1. Cs2SnCl2At2 [I4/mmm]: PET-MAD-S 1.6 (machine-learned potential) C44 5.60 GPa, ν_VRH 0.253